DFT results

Compound; Space group; System; Functional; Remark; Result
m-HfO2; -; (Lu_Hf–Nb_Hf) defect complex, charge -1, spin 1/2, about C1 symmetry, nucleus: O with 1 Nb at 2.02 Å and 2 Hf at 2.07 to 2.12 Å, 2.02 Å from the atom with the most spin; HSE06; -; "¹⁷O Fermi contact term 3.69 MHz; ¹⁷O anisotropic HFCC A_aniso (A∥ = A_iso + 2A_aniso) -3.72 MHz; ∫(ρ↑ − ρ↓) dV over the atom's Voronoi cell 0.030 electrons; atomic p spin population ρp (PAW sphere) 0.003 electrons"
monoclinic ZrO2; -; (Nb_Zr–Sc_Zr) defect complex, charge +1, spin 1/2, about C1 symmetry, nucleus: O with 2 Zr at 2.05 Å and 1 Sc at 2.14 Å, 2.7 Å from the atom with the most spin; HSE06; a lower, rearranged state exists; "¹⁷O Fermi contact term -6.95 MHz; ¹⁷O anisotropic HFCC A_aniso (A∥ = A_iso + 2A_aniso) -7.65 MHz; eQV_zz/h at the ¹⁷O nucleus 0.90 MHz; EFG asymmetry (Vxx − Vyy)/Vzz 0.49; ∫(ρ↑ − ρ↓) dV over the atom's Voronoi cell 0.043 electrons; spin-up minus spin-down s occupation in the atom's PAW sphere 0.001 electrons"
α-quartz GeO2; P3121; (Al_Ge–P_Ge) defect complex, charge +1, spin 1/2, about C1 symmetry, nucleus: O with 1 Al at 1.71 Å and 1 Ge at 1.73 Å, 2.7 Å from the atom with the most spin; PBEsol on HSE06 geometries; HSE06, which gave the structure, may spread the hole too far; "¹⁷O Fermi contact term -8.77 MHz; ¹⁷O anisotropic HFCC A_aniso (A∥ = A_iso + 2A_aniso) -27.5 MHz; eQV_zz/h at the ¹⁷O nucleus -4.58 MHz; ∫(ρ↑ − ρ↓) dV over the atom's Voronoi cell 0.181 electrons"
HfZrO4; Pc; (Al_Zr–F_O) defect complex, polar orthorhombic phase, Hf and Zr in alternate (001) planes, charge +1, spin 1/2, on the O site with 2 Hf and 1 Zr at a mean 2.11 Å, about C1 symmetry, nucleus: O with 2 Zr at 2.00 to 2.25 Å and 1 Hf at 2.13 Å, 2.78 Å from the atom with the most spin; DD-PBE0 on HSE06 geometries; a lower, rearranged state exists; "¹⁷O Fermi contact term -5.99 MHz; ¹⁷O anisotropic HFCC A_aniso (A∥ = A_iso + 2A_aniso) -5.82 MHz; eQV_zz/h at the ¹⁷O nucleus 1.51 MHz; ∫(ρ↑ − ρ↓) dV over the atom's Voronoi cell 0.033 electrons"
alpha-quartz SiO2; -; (C_Si–S_O) defect complex, charge -1, spin 1/2, about C1 symmetry, nucleus: O with 1 C at 1.33 Å and 1 Si at 1.60 Å, 1.33 Å from the atom with the most spin; HSE06; a lower, rearranged state exists; "¹⁷O Fermi contact term -70.6 MHz; ¹⁷O anisotropic HFCC A_aniso (A∥ = A_iso + 2A_aniso) -14.1 MHz; eQV_zz/h at the ¹⁷O nucleus -10.3 MHz; EFG asymmetry (Vxx − Vyy)/Vzz 0.13; ∫(ρ↑ − ρ↓) dV over the atom's Voronoi cell 0.085 electrons; spin-up minus spin-down s occupation in the atom's PAW sphere 0.007 electrons"
alpha-Al2O3; -; (Hf_Al–La_Al) defect complex, charge +2, spin 1/2, about C1 symmetry, nucleus: O with 3 Al at 1.87 to 1.94 Å, 1 O at 2.08 Å and 1 La at 2.21 Å, 2.08 Å from the atom with the most spin; r2SCAN on HSE06 geometries; in a test radical the isotropic part was over 25% off the all-electron value; "¹⁷O Fermi contact term -84.3 MHz; ¹⁷O anisotropic HFCC A_aniso (A∥ = A_iso + 2A_aniso) -59.7 MHz"
MgO; -; Cr_Mg center, charge +1, spin 3/2, about Oh symmetry, nucleus: O with 1 Cr at 2.02 Å and 5 Mg at 2.12 to 2.21 Å, 2.02 Å from the atom with the most spin, mean of 6 alike; HSE06; -; "¹⁷O Fermi contact term 1.15 MHz; ¹⁷O anisotropic HFCC A_aniso (A∥ = A_iso + 2A_aniso) 1.60 MHz; eQV_zz/h at the ¹⁷O nucleus -2.24 MHz; EFG asymmetry (Vxx − Vyy)/Vzz 0.00; ∫(ρ↑ − ρ↓) dV over the atom's Voronoi cell 0.024 electrons; spin-up minus spin-down s occupation in the atom's PAW sphere -0.001 electrons"
ZnO; -; (Ag_Zn–Sn_Zn) defect complex, charge +2, spin 1/2, about C1 symmetry, nucleus: O with 3 Zn at 1.98 Å and 1 Ag at 2.15 Å, 2.15 Å from the atom with the most spin; r2SCAN on HSE06 geometries; in a test radical the isotropic part was over 25% off the all-electron value; "¹⁷O Fermi contact term -49.3 MHz; ¹⁷O anisotropic HFCC A_aniso (A∥ = A_iso + 2A_aniso) -33.7 MHz"